Q: What does ωB97M-V//ωB97X-D3(BJ) give for the gas-phase reaction MoH2Cp2 + Si(OH)(CH3)(OSiH3)2 → MoH(OSi(CH3)(OSiH3)2)Cp2 + H2 (second reactant: a molecular model of a silanol beside a methyl; surface modeled: a low-k organosilicate)?
A: The Eckart tunneling coefficient of the highest-lying transition state at 100 °C is 1.3, the Eckart tunneling coefficient of the highest-lying transition state at 200 °C is 1.2, the Eckart tunneling coefficient of the highest-lying transition state at 300 °C is 1.1 and the Eckart tunneling coefficient of the highest-lying transition state at 400 °C is 1.1.

Q: What does HSE06 ΔSCF give for an O atom (bonded to 1 H at 0.97 Å, 1 Si at 1.69 Å and 1 Zr at 2.21 Å; bonded to the added H; 0.6 Å into the amorphous SiO2 from the SiO2/Hf0.5Zr0.5O2 interface nearest the channel's lower face) at interstitial H (charge +1; 1.2 Å into the amorphous SiO2 from the SiO2/Hf0.5Zr0.5O2 interface nearest the channel's lower face) in a stack of Hf₀.₅Zr₀.₅O₂/SiO₂/Si(001) (remark: atoms' shifts narrowly missed their lab check; one small model of the interface)?
A: The O 1s XPS peak shift on the binding-energy scale, measured from the mean position inside the defect-free amorphous SiO₂ covering the top of the channel is 1.96 eV.

Q: What does ωB97X-D3(BJ) give for the transition state of the gas-phase ligand exchange Pt(CH2CHCH2)2 + Si2H6 → PtH(CH2CHCH2) + CH2CHCH2SiH2SiH3 (singlet path, step 1 of 2)?
A: The imaginary-mode wavenumber (magnitude) is 86 cm^-1, the additional inter-reactant Pt–Si bond distance is 2.89 angstrom, the bond order (Mayer) of the additional Pt···Si bonding interaction between the reactants is 0.19 and the Hirshfeld charge of the first reactant fragment is 0.08 e.

Q: What does HSE06 ΔSCF on r2SCAN geometries give for beryllium incorporated on the indium sublattice paired with silicon incorporated on the indium sublattice in zinc-blende InP (charge 0, atom: Be with 4 P at 2.22 to 2.37 Å, part of the defect) (remark: such values missed their lab check, which had only other elements; one k-point can split like atoms by about 0.3 eV)?
A: The Be 1s core-level shift with respect to Be_In in the -1 charge state is 0.44 eV.

Q: What does r2SCAN+rVV10 give for one He atom on free-standing monolayer 1H-WSe2 with one Se vacancy in the upper face (in its physisorption well on the upper side)?
A: The guest z-position relative to the sheet's mid-plane, positive upward is 4.10 angstrom, the lateral distance from the defect center is 0.11 angstrom, the He Bader charge is -0.01 e, the minimum He(guest)–Se(sheet) distance is 3.86 angstrom, the minimum He(guest)–W(sheet) distance is 4.39 angstrom and the maximum atomic displacement in the sheet is 0.00 angstrom.

Task: estimate the r2SCAN result for sodium incorporated on the titanium sublattice in rutile (TiO₂).
Answer: closest sodium–oxygen distance, charge state -1 2.11 angstrom and off-centre displacement of the Na atom at charge -1 0.21 angstrom

Q: What does optB88-vdW//rev-vdW-DF2 give for the reaction SiH2F* → SiH2* + F* on Co/Si-terminated CoSi2(110) (remark: not checked against measurements)?
A: The reaction energy with each species adsorbed separately is 0.29 eV.

Task: estimate the rev-vdW-DF2 result for an ordered monolayer of the alcohol C8H18O (R-OH → RO* + ½ H2, R = octyl) on pristine Ni(111) (grafting density 5.5 molecules/nm², 2 per simulation cell) (remark: not checked against measurements; uncertain by about 0.2 μB).
Answer: m_spin(coated FM slab) − m_spin(uncoated FM slab) 0.1 μB per molecule

Q: What does HSE06 on r2SCAN+rVV10 geometries give for antipolar orthorhombic ZrO₂ (Pbca) with 6.25 cat.% Al, 3.12 cat.% Si and charge-compensating oxygen vacancies (1.56% of O sites) (zero stress, one Zr₂₉Al₂SiO₆₃ special quasirandom structure (SQS)) (remark: not checked against measurements; the polar phase is strongly distorted)?
A: The ΔE_HOMO relative to the polar Pca2_1 phase, aligned at the anions is 0.10 eV and the conduction band edge relative to that of the polar Pca21 phase, with levels aligned at the anions is 0.07 eV.

Task: estimate the result of a mean-field microkinetic model on rev-vdW-DF2 (worse than guessing on published processes) for thermal Ru ALD on the Ru(101̄1) surface with Ru(EtCp)(DMPD) precursor followed by NH₃ co-reactant (doses: 10 Pa for 2 s then 100 Pa for 10 s, with 5 s purges, dmpd: 2,4-dimethylpentadienyl) (remark: this model missed its lab check; the model has no sink for the precursor's carbon, so any that stays limits growth; no sign that the precursor is stable; the precursor may go on decomposing, so the real window may end far lower; the film may be impure).
Answer: ALD process window, max. temperature (50–400 °C scanned) 400 °C

Q: What does r2SCAN give for B_i point defect near the SiO₂-on-Si₃N₄ interface (1.1 Å into the amorphous Si3N4 from interface 2, bonded to 1 N + 2 O at charge +3, bonded to 1 N + 1 O + 1 Si at charge -1, Fermi level at the VBM of amorphous Si3N4, against α-rhombohedral B) (remark: one site in one model; includes a wider rearrangement of the stack; not checked against measurements)?
A: The formation energy for a defect charge of 0 is 2.94 eV.

Task: estimate the HSE06 on r2SCAN+rVV10 geometries result for the 180° domain wall on (110) in polar orthorhombic (Pca21) Hf0.5Zr0.5O2 (with the tetragonal pattern kept and the polar layers in register, cations ordered in planes that alternate along c) (remark: not checked against measurements; the cell's two walls differ).
Answer: domain wall energy density 305.5 mJ/m² and barrier for the whole domain wall to move one step, with oxygen crossing the cation plane 605.7 mJ/m²

Q: What does r2SCAN on HSE06 geometries give for As on Ga's site in beta-Ga2O3 in C2/m (charge +1, spin 1/2, on the Ga site with 4 O at a mean 1.84 Å, about Cs symmetry, nucleus: O with 1 As at 1.80 Å and 2 Ga at 1.96 Å, 1.8 Å from the atom with the most spin) (remark: this charge is never the stable one; the sign means little, as η is near 1)?
A: The ¹⁷O C_Q is 5.97 MHz.

Task: estimate the HISS result for Ca on Al's site next to a vacancy of N in wurtzite AlN in P63mc (net spin 1 μB at charge +1 and 0 μB at charge 0) (remark: such values missed their lab check).
Answer: emission FWHM at 0 K for electron capture in charge state +1 0.51 eV and PL FWHM (0 K, hole capture, initial charge 0) 0.54 eV

Q: What does r2SCAN give for Co segregated to the coincidence interface between Mo(110) and Ru(0001) (one solute per 1.05 nm² of interface, lattice-matched at 15:16 surface cells with a 24.7° twist, mismatch strain of 3% and 0.9% taken up by Ru) (remark: not checked against measurements; an idealized interface, with no sites tried inside the Ru)?
A: The free-surface segregation energy E_seg (substitutional site in bulk Mo → Ru fracture surface, negative if bound) is 0.16 eV.

Task: estimate the HISS result for the As_Ga centre near the interface of Al₂O₃-capped In₀.₅Ga₀.₅As(110) (d = 0.9 Å from interface 2 on the In₀.₅Ga₀.₅As side, lower In₀.₅Ga₀.₅As (110) face contacting Al₂O₃, 3×As + 1×O coordination) (remark: one site in one model; shallow levels aren't counted).
Answer: stable charge from the valence band maximum to the conduction band minimum of In₀.₅Ga₀.₅As 0.00 e

Task: estimate the HSE06 on r2SCAN geometries result for ZrO2 in P21/c (baddeleyite structure, axes a < b < c, β = 99°, in tension along [001], other stresses relaxed) (remark: the same calculation in r2SCAN missed its lab check; the functionals may not fail in the same way).
Answer: ideal strength in tension, estimated at the strain where the r2SCAN stress peaks 15.6 GPa

Q: What does r2SCAN+rVV10 give for Zn and Hf co-doped wurtzite AlN (8.33% and 8.33% of cation sites, respectively) ((0001) film, biaxial strain ε = 0%, one Al₄₀Zn₄Hf₄N₄₈ quasirandom cell, lowest-lying unconstrained +P to −P path found, 48 f.u.)?
A: The V‡ per cation site is 21.89 Å3, the ratio of lattice constants c/a at the transition state is 1.600 and the calculated band gap (at the transition state) is 2.8 eV.

Q: What does rev-vdW-DF2 give for interstitial H in the subsurface of Si-terminated ZrSi₂(021) (c < a < b, 1.6 H nm⁻², lowest-energy position down to 2.58 Å below the surface)?
A: The vibrational wavenumber of H in the frozen host (lowest of its three modes) is 496 cm^-1, the middle of the three vibrational frequencies of H (host atoms fixed) is 1158 cm^-1 and the highest of the three H normal-mode frequencies in a rigid host is 1246 cm^-1.

Task: estimate the ωB97M-V//ωB97X-D3(BJ) result for the reactant complex of the gas-phase protolysis SnCl2 + CH3CH2OH → Sn(CH3CH2O)Cl + HCl (singlet) (remark: not checked against measurements).
Answer: ΔH_298 with respect to the isolated reactants -78.3 kJ/mol

Task: estimate the r2SCAN on r2SCAN+rVV10 geometries result for an F atom (in ClF, which has no bond to the surface; bonded to Cl; accepting an H bond from O) of reacted ClF3 (split into ClF (with no bond to the surface) and 2 × F (on Ge)) on (2×1)-reconstructed Ge(100) surface with one Ge–OH and one Ge–H per dimer, all Ge–OH on the same side of the row (surface coverage 0.78 nm⁻²) (remark: other products may be lower; less sure, as electrons probably drifted into a level that the hole pulls down; a charge-transfer final state, so the main line may lie higher).
Answer: QTAIM charge of F in the presence of the core hole, including the hole's charge 0.07 e and adsorbate's uptake of Bader electrons in response to core ionisation (overstates the charge transfer) 0.65

Task: estimate the transition-state theory with Eckart tunneling on PW6B95-D3(BJ)//ωB97X-D3(BJ) result for the gas-phase protolysis TaF3I2 + HI → TaF2I3 + HF (remark: the same calculation in ωB97M-V missed its lab check on rates).
Answer: log₁₀[k_∞(100 °C)/(cm³ molec⁻¹ s⁻¹)] -19.3, log₁₀[k_∞(200 °C)/(cm³ molec⁻¹ s⁻¹)] -18.2, log₁₀[k_∞(300 °C)/(cm³ molec⁻¹ s⁻¹)] -17.4 and log₁₀[k_∞(400 °C)/(cm³ molec⁻¹ s⁻¹)] -16.9

Task: estimate the r2SCAN on HSE06 geometries result for magnesium incorporated on the hafnium sublattice paired with a lithium interstitial defect in monoclinic HfO₂ in #14 (charge 0, spin 1/2, about C1 symmetry, nucleus: Hf with 7 O at 2.03 to 2.23 Å, 2.18 Å from the atom with the most spin) (remark: this charge is never the stable one).
Answer: local spin population from Voronoi analysis -0.013 electrons

Q: What does HSE06 on r2SCAN geometries give for an O atom (of a hydroxyl; neighbours Ga at 1.93 Å (which has 5 O), Ga at 2.11 Å (6 O), In at 2.62 Å (6 O); H at 0.982 Å; 0.98 Å from the defect) at interstitial H (charge +1; as a hydroxyl; nearest metals Ga at 2.4 Å, In at 2.6 Å, Ga at 2.6 Å, In at 2.9 Å and In at 2.9 Å) in amorphous In-Ga-Zn oxide (In:Ga:Zn = 3:1:1) (remark: such values missed their lab check; a learned potential made the glass)?
A: The ¹⁷O quadrupole coupling constant (C_Q) is -4.59 MHz and the asymmetry parameter η of the electric field gradient tensor is 0.89.